Relaxed structures from a DFT study of atomic F adsorbed on Si-terminated tetragonal WSi2(112) precovered with 12.9 O per nm²

They can include metastable forms and reference structures, such as a clean host or a free molecule. Learned potentials proposed many of the starting structures, and made any amorphous part.

A slab (FO16Si60W24), relaxed in rev-vdW-DF2 with the first 48 atoms held:
101
Lattice="12.8777 0 0 -3.2607 9.6582 0 0 0 25" pbc="T T F"
Si 3.079 3.092 6
Si 9.518 3.092 6
Si -0.154 6.311 6
Si 6.285 6.311 6
Si 3.051 9.531 6
Si 9.49 9.531 6
Si 5.51 2.3 6.67
Si 11.949 2.3 6.67
Si 2.276 5.519 6.67
Si 8.715 5.519 6.67
Si -0.957 8.739 6.67
Si 5.482 8.739 6.67
W 1.479 1.485 7.322
W 7.918 1.485 7.322
W 4.685 4.705 7.322
W 11.124 4.705 7.322
W 1.451 7.924 7.322
W 7.89 7.924 7.322
Si 3.887 0.671 7.973
Si 10.326 0.671 7.973
Si 0.654 3.89 7.973
Si 7.093 3.89 7.973
Si 3.86 7.109 7.973
Si 10.299 7.109 7.973
Si 3.085 3.098 8.643
Si 9.524 3.098 8.643
Si -0.148 6.317 8.643
Si 6.29 6.317 8.643
Si 3.057 9.537 8.643
Si 9.496 9.537 8.643
W 5.493 2.283 9.294
W 11.932 2.283 9.294
W 2.26 5.503 9.294
W 8.699 5.503 9.294
W -0.973 8.722 9.294
W 5.465 8.722 9.294
Si 1.462 1.468 9.946
Si 7.901 1.468 9.946
Si 4.668 4.688 9.946
Si 11.107 4.688 9.946
Si 1.435 7.907 9.946
Si 7.874 7.907 9.946
Si 3.893 0.676 10.616
Si 10.332 0.676 10.616
Si 0.66 3.896 10.616
Si 7.099 3.896 10.616
Si 3.866 7.115 10.616
Si 10.304 7.115 10.616
W 3.078 3.102 11.237
W 9.53 3.08 11.194
W -0.153 6.313 11.195
W 6.277 6.327 11.223
W 3.064 9.528 11.19
W 9.494 9.539 11.22
Si 5.509 2.337 12.004
Si 8.706 5.567 12.011
Si -0.964 8.781 12.019
Si 11.869 2.238 12.068
Si 2.162 5.465 12.056
Si 5.379 8.675 12.07
Si 8.027 1.512 12.548
Si 4.83 4.723 12.547
Si 11.225 4.718 12.539
Si 1.591 1.521 12.597
Si 1.576 7.958 12.558
Si 8.013 7.966 12.577
W 3.996 0.676 13.129
W 7.21 3.896 13.126
W 10.413 7.1 13.124
W 10.294 0.586 13.268
W 0.574 3.791 13.26
W 3.799 7.037 13.265
O 5.86 0.73 14.512
O 9.087 3.874 14.482
O -0.537 7.079 14.547
Si 11.956 2.204 14.71
Si 6.936 5.732 14.74
Si 5.563 8.66 14.686
Si -2.776 8.94 14.699
Si 3.65 2.466 14.755
O 12.192 0.482 14.866
Si 6.463 2.312 14.941
Si 9.68 5.458 14.921
O 5.905 7.008 14.942
Si 0.021 8.673 14.926
Si 9.335 2.256 15.027
O 2.441 3.601 15.033
O 3.201 6.136 14.958
Si 2.865 8.772 14.966
Si -0.352 5.434 15.055
O -1.443 9.238 15.648
O 4.991 2.825 15.668
O 8.262 5.985 15.699
O 11.041 5.252 15.848
O 1.439 8.457 15.826
O 4.318 8.902 15.801
O 7.857 2.07 15.854
O 10.767 2.451 15.894
Si 2.407 5.08 15.869
O 0.859 5.448 16.208
F 3.169 4.849 17.236

A slab (FO16Si60W24), relaxed in rev-vdW-DF2 with the first 48 atoms held:
101
Lattice="12.8777 0 0 -3.2607 9.6582 0 0 0 25" pbc="T T F"
Si 3.079 3.092 6
Si 9.518 3.092 6
Si -0.154 6.311 6
Si 6.285 6.311 6
Si 3.051 9.531 6
Si 9.49 9.531 6
Si 5.51 2.3 6.67
Si 11.949 2.3 6.67
Si 2.276 5.519 6.67
Si 8.715 5.519 6.67
Si -0.957 8.739 6.67
Si 5.482 8.739 6.67
W 1.479 1.485 7.322
W 7.918 1.485 7.322
W 4.685 4.705 7.322
W 11.124 4.705 7.322
W 1.451 7.924 7.322
W 7.89 7.924 7.322
Si 3.887 0.671 7.973
Si 10.326 0.671 7.973
Si 0.654 3.89 7.973
Si 7.093 3.89 7.973
Si 3.86 7.109 7.973
Si 10.299 7.109 7.973
Si 3.085 3.098 8.643
Si 9.524 3.098 8.643
Si -0.148 6.317 8.643
Si 6.29 6.317 8.643
Si 3.057 9.537 8.643
Si 9.496 9.537 8.643
W 5.493 2.283 9.294
W 11.932 2.283 9.294
W 2.26 5.503 9.294
W 8.699 5.503 9.294
W -0.973 8.722 9.294
W 5.465 8.722 9.294
Si 1.462 1.468 9.946
Si 7.901 1.468 9.946
Si 4.668 4.688 9.946
Si 11.107 4.688 9.946
Si 1.435 7.907 9.946
Si 7.874 7.907 9.946
Si 3.893 0.676 10.616
Si 10.332 0.676 10.616
Si 0.66 3.896 10.616
Si 7.099 3.896 10.616
Si 3.866 7.115 10.616
Si 10.304 7.115 10.616
W 3.089 3.091 11.226
W 9.515 3.083 11.185
W -0.143 6.322 11.201
W 6.283 6.323 11.21
W 3.064 9.533 11.206
W 9.493 9.538 11.22
Si 5.497 2.342 12.046
Si 2.21 5.431 12.042
Si 8.693 5.566 12.008
Si 5.388 8.662 12.023
Si -0.972 8.811 12.05
Si 11.856 2.229 12.051
Si 8.025 1.503 12.544
Si 4.795 4.749 12.524
Si 11.175 4.75 12.537
Si 1.568 7.972 12.541
Si 1.617 1.59 12.644
Si 8.015 7.952 12.564
W 7.216 3.901 13.149
W 10.39 7.112 13.129
W 10.302 0.575 13.226
W 4.013 0.697 13.196
W 0.512 3.884 13.197
W 3.799 6.99 13.28
O 9.148 3.849 14.441
Si 5.676 8.52 14.5
O -0.593 7.095 14.556
O 5.922 0.732 14.653
Si -0.763 2.273 14.698
Si -2.809 8.951 14.683
O 12.208 0.534 14.79
Si 7.018 5.678 14.835
O 3.115 5.965 14.788
Si 9.704 5.431 14.94
Si -0.048 8.689 14.916
Si 9.462 2.24 14.98
Si 6.62 2.321 15.01
Si 3.857 2.41 15.102
Si 2.002 4.746 15.061
Si -0.388 5.459 15.074
O 6.139 7.027 15.098
O 4.056 8.342 15.107
O -1.496 9.261 15.646
Si 2.755 9.144 15.745
O 10.888 2.487 15.833
O 2.855 3.502 15.769
O 8.334 5.854 15.814
O 8.033 1.99 15.853
O 5.27 2.737 15.921
O 11.041 5.25 15.889
O 1.294 8.448 15.918
O 0.89 5.399 16.138
F 3.208 9.626 17.18

A slab (FO16Si60W24), relaxed in rev-vdW-DF2 with the first 48 atoms held:
101
Lattice="12.8777 0 0 -3.2607 9.6582 0 0 0 25" pbc="T T F"
Si 3.079 3.092 6
Si 9.518 3.092 6
Si -0.154 6.311 6
Si 6.285 6.311 6
Si 3.051 9.531 6
Si 9.49 9.531 6
Si 5.51 2.3 6.67
Si 11.949 2.3 6.67
Si 2.276 5.519 6.67
Si 8.715 5.519 6.67
Si -0.957 8.739 6.67
Si 5.482 8.739 6.67
W 1.479 1.485 7.322
W 7.918 1.485 7.322
W 4.685 4.705 7.322
W 11.124 4.705 7.322
W 1.451 7.924 7.322
W 7.89 7.924 7.322
Si 3.887 0.671 7.973
Si 10.326 0.671 7.973
Si 0.654 3.89 7.973
Si 7.093 3.89 7.973
Si 3.86 7.109 7.973
Si 10.299 7.109 7.973
Si 3.085 3.098 8.643
Si 9.524 3.098 8.643
Si -0.148 6.317 8.643
Si 6.29 6.317 8.643
Si 3.057 9.537 8.643
Si 9.496 9.537 8.643
W 5.493 2.283 9.294
W 11.932 2.283 9.294
W 2.26 5.503 9.294
W 8.699 5.503 9.294
W -0.973 8.722 9.294
W 5.465 8.722 9.294
Si 1.462 1.468 9.946
Si 7.901 1.468 9.946
Si 4.668 4.688 9.946
Si 11.107 4.688 9.946
Si 1.435 7.907 9.946
Si 7.874 7.907 9.946
Si 3.893 0.676 10.616
Si 10.332 0.676 10.616
Si 0.66 3.896 10.616
Si 7.099 3.896 10.616
Si 3.866 7.115 10.616
Si 10.304 7.115 10.616
W 3.091 3.115 11.246
W 9.518 3.081 11.207
W -0.163 6.323 11.19
W 6.282 6.321 11.223
W 3.075 9.521 11.191
W 9.49 9.533 11.219
Si 11.866 2.205 12.009
Si 5.511 2.309 12.015
Si 2.151 5.484 12.045
Si 8.703 5.545 12.023
Si -0.965 8.82 12.039
Si 5.416 8.662 12.05
Si 4.864 4.666 12.506
Si 11.151 4.761 12.535
Si 8.06 1.488 12.561
Si 1.581 7.955 12.555
Si 7.992 7.96 12.568
Si 1.635 1.594 12.651
W 10.405 7.149 13.127
W 4.02 0.676 13.182
W 0.485 3.893 13.179
W 7.204 3.861 13.156
W 10.333 0.554 13.267
W 3.831 6.984 13.275
O 5.942 0.612 14.453
Si -0.69 2.17 14.494
O -0.524 7.08 14.531
O 9.016 4.042 14.706
Si 6.837 5.73 14.703
Si 5.518 8.635 14.674
O 3.14 5.843 14.757
O 5.701 6.932 14.831
Si -2.608 8.948 14.752
O 12.457 0.538 14.921
Si 6.523 2.18 14.924
O 10.516 1.954 15.026
Si 9.605 5.676 14.964
Si 0.101 8.639 14.966
Si 2.918 8.676 15.006
Si 3.782 2.308 15.087
Si 1.981 4.679 15.057
Si -0.424 5.449 15.066
Si 9.263 2.773 15.732
O 8.129 6.188 15.651
O 2.799 3.406 15.771
O -1.318 9.175 15.764
O 7.87 1.973 15.906
O 5.207 2.557 15.886
O 10.967 5.332 15.876
O 1.5 8.389 15.863
O 4.342 8.878 15.867
O 0.855 5.334 16.13
F 9.756 3.196 17.171
